PW91 predicts that CuZr2 in C2/m, monoclinic has a density of electronic states g(E) within roughly 0.4 eV on either side of the Fermi level of 1.008 states/eV per atom.
DFT-LDA predicts that SiTi in Cmmm, orthorhombic has a density of electronic states g(E) within roughly 0.4 eV on either side of the Fermi level of 0.579 states/eV per atom.
PBE+D3(BJ) predicts that tantalum on the tin site in PtSnTe4 in P2/m, monoclinic (on 1 of 4 sublattice sites) has a density of electronic states g(E) within roughly 0.4 eV on either side of the Fermi level of 0.492 states/eV per atom.
GGA-PBEsol predicts that cadmium on the lithium site (11-fold site) in Li2Si in R-3m, rhombohedral (on 1 of 16 sublattice sites) has a density of electronic states g(E) within roughly 0.4 eV on either side of the Fermi level of 0.197 states/eV per atom.
PBE+rVV10L predicts that IrPtSi2 in Pmn2_1, orthorhombic has a density of electronic states g(E) within roughly 0.4 eV on either side of the Fermi level of 0.148 states/eV per atom.
DFT-LDA gives NiS in P-3m1, trigonal a density of electronic states g(E) within roughly 0.4 eV on either side of the Fermi level of 0.700 states/eV per atom.
r²SCAN predicts that CeCu5LaNi5 in Amm2, orthorhombic has a density of electronic states g(E) within roughly 0.4 eV on either side of the Fermi level of 1.000 states/eV per atom.
GGA-PBEsol gives the neutral antimony vacancy (4-fold site) in Cu2Sb2Sr in P4/nmm, tetragonal (30 atoms per supercell) a density of electronic states g(E) within roughly 0.4 eV on either side of the Fermi level of 0.285 states/eV per atom.